First-principles data

With r²SCAN, we obtain for Ta_Nb in Nb1 S3 Te1 W1 (No. 156) (1 out of 4) (remark: doubtful) a density of states within about 0.4 eV of the Fermi level of 0.447 states/eV per atom.
Calculations on Ru2Al3 (I4/mmm) with r²SCAN yield a density of states within about 0.4 eV of the Fermi level of 0.280 states/eV per atom.
With SCAN, we obtain for Hf6 N8 Ti1 Zr1 (No. 225) a density of states within about 0.4 eV of the Fermi level of 0.319 states/eV per atom.
Calculations on Hf1 O4 W1 (No. 7) with r²SCAN yield a density of states within about 0.4 eV of the Fermi level of 0.325 states/eV per atom.